DFT results

FE Hf₀.₅Zr₀.₅O₂(001) (Pca2_1) between Si-terminated CoSi₂(001) plates with no voltage across them, 8 cation planes thick, ordered alloy, fluorite-type CoSi2 strained to fit the film, abrupt single-domain model, polarization counted from cubic fluorite, with 1/2 H added for each outermost cation at its top interface, at the bottom electrode | TASK on r²SCAN+rVV10 geometries (remark: the same calculation in r2SCAN+rVV10 missed its lab check; the electrode is strained by up to 5.1%; includes any change in the interface's bonding) | ΔΦ_B for electrons (P away from electrode − P toward electrode) -0.10 eV
pristine (010) surface of β-Ga₂O₃, ordered monolayer of the carboxylic acid C13H26O2 (R-COOH → RCOO* + H*, R = dodecyl, H* on a surface anion), coverage 2.91 molecules nm⁻², 2 per surface cell | BEEF-vdW on rev-vdW-DF2 geometries (remark: this kind of calculation missed its lab check; such changes were mostly too negative) | work function shift relative to the uncoated surface, from the vacuum potential step in the absence of band bending -1.45 eV
reaction Al(C2H5)2(Cp)* → Al(C2H5)2* + (Cp)* on Al-terminated NiAl(100) | RPBE//rev-vdW-DF2 (remark: this method puts whole depositions too far uphill; an adsorbate's ring lies on the surface, and has nearly left its metal) | energy change of the surface reaction, each species adsorbed on its own -0.84 eV
H-passivated Si₀.₅Ge₀.₅(100)-2×1 (1 H/dimer atom) at an added O coverage of 6.5 atoms nm⁻², removal of one surface atom as GeO(g), 1.23 nm² slab cell | rev-vdW-DF2//r²SCAN+rVV10 (remark: not checked against measurements; a rebuilt layer, which a real surface needn't reach; an upper bound; one random arrangement of the alloy) | lowest removal energy found among the sites, with any ligands supplied by the surface 4.67 eV
interstitial O₂ molecule in a-InGaZnO of composition In:Ga:Zn = 2:1:1, located by a void, where at net charge 0 it sits as triplet molecular O₂, one end forming a 2.56 Å In–O bond and the other O free of metal bonds | DFT-HSE06 (remark: a learned potential made the glass; not checked against measurements, and a related check on crystals missed; one site in one model) | (0/2−) defect level below the bottom of the conduction band 0.64 eV | (0/−) defect level below the bottom of the conduction band 0.78 eV | (−/2−) defect level below the bottom of the conduction band 0.49 eV
A-La₂O₃, Zr incorporated on the La sublattice neighboring H in an interstitial position, q = +2, 4-fold coordinated O site, host O–La bond lengths 2.37–2.45 Å | DFT-r2SCAN (remark: such values missed their lab check, which had only other elements) | initial-state ΔBE(La 3d) vs. defect-free crystal (single atom at r = 2.8 Å from defect center) 0.38 eV | initial-state ΔE_B(La 3d), defective minus perfect crystal, for a single atom 3.2 Å from the defect centre (lower signed value of 2 site types there) 0.26 eV | La 3d BE shift vs. defect-free bulk in the initial-state approximation (single atom 3.2 Å from the defect centre, higher-valued of 2 environments at this distance) 0.52 eV | initial-state ΔBE(La 3d) vs. defect-free crystal (single atom at r = 3.5 Å from defect center) 0.21 eV | initial-state ΔBE(La 3d) vs. defect-free crystal (single atom at r = 3.8 Å from defect center) 0.22 eV | initial-state ΔBE(La 3d) vs. defect-free crystal (single atom at r = 4.9 Å from defect center) 0.39 eV
monoclinic HfO₂, Mg incorporated on the Hf sublattice neighboring Nb incorporated on the Hf sublattice, charge 0, spin 1/2, about C1 symmetry, nucleus: O with 3 Hf at 2.03 to 2.16 Å, 2.88 Å from the atom with the most spin | PBEsol on HSE06 geometries (remark: this charge is never the stable one) | isotropic ¹⁷O HFCC -3.05 MHz | A_dip(¹⁷O) (A∥ = A_iso + 2A_dip) -7.76 MHz | ¹⁷O quadrupole coupling constant -0.92 MHz | site spin magnetisation (Voronoi-cell integration) 0.048 electrons
Mo3Al in Pm-3n, He trapped at a vacancy of Al | r²SCAN+rVV10 on rescaled r²SCAN geometries (remark: not checked against measurements) | base-10 logarithm of the number of vacancies per host atom needed to bind half of the helium atoms at 100 °C -37.3 | base-10 logarithm of the number of vacancies per host atom needed to bind half of the helium atoms at 400 °C -20.8 | base-10 logarithm of the number of vacancies per host atom needed to bind half of the helium atoms at 800 °C -13.1